Compound & Symmetry & System & Functional & Electronic density of states near the Fermi level (within about 0.4 eV) [states/eV per atom] \\
\hline
Y$_{6}$SbTe$_{3}$S$_{2}$ & C2/m, No. 12 & - & HSE06 & 0.346 \\
AuNiBi$_{2}$ intermetallic & P$\bar{3}$m1, No. 164 & neutral Bi-on-Ni antisite, supercell size: 36 atoms & HSE06 & 0.352 \\